PET-OMAD-S (machine-learned potential) predicts that Sn2Ge3S5 (space group Immm) has a ΔH_f of -0.34 eV atom⁻¹.
LDA gives monoclinic Sc₆TeSe₄ (space group C2/m, no. 12) (remark: doubtful: it includes the strain energy of another functional's geometry) a ΔH_f of -1.46 eV atom⁻¹.